clean (111) surface of platinum, reaction [C2H3O2]* + Ru(tmm)(CO)3 → [C2H3O2]Ru(tmm)(CO)2* + CO (Ru(tmm)(CO)3 = tricarbonyl(trimethylenemethane)ruthenium) at a full inhibitor layer of acetic acid (bound by AcOH → C2H3O2* + ½ H2; 7.2 per nm²), less one molecule per cell,, cell footprint 1.67 nm² by r2SCAN+rVV10 (remark: an unconfirmed saddle) -> Ru–O distance between the reacting atoms in the transition state 2.71 Å, Ru–C distance between the reacting atoms in the transition state 2.70 Å